Compound  System  Method  Remark  Result
amorphous indium gallium zinc oxide with an atomic ratio of In:Ga:Zn = 1:2:1  O atom (neighbours Ga at 1.80 Å (which has 4 O), Zn at 1.96 Å (4 O), In at 2.13 Å (5 O); 3.04 Å from the defect) at interstitial H (charge -1; as H on metal; nearest metals In at 1.7 Å, Ga at 2.5 Å, Ga at 3.1 Å, Ga at 3.1 Å and In at 3.2 Å)  HSE06 on r²SCAN geometries  such values missed their lab check; a learned potential made the glass; usually not the lowest form at this charge  electric quadrupole coupling constant C_Q of the O-17 nucleus -4.22 MHz; η$_Q$ 0.73
a free-standing (110) film of 8 cation layers cut from tetragonal (P42/nmc) HfO2  indexed on a 3.6 × 3.6 × 5.2 Å cell, bare  HSE06 on r²SCAN+rVV10 geometries  not checked against measurements; it may have no barrier to the lower form; only metastable; the k-mesh can miss a band edge  electron affinity E$_{ea}$ of the termination with the higher vacuum energy, using the bulk conduction band edge 2.69 eV; electron affinity χ of the lower-E$_{vac}$ face, referenced to the bulk conduction band minimum 2.61 eV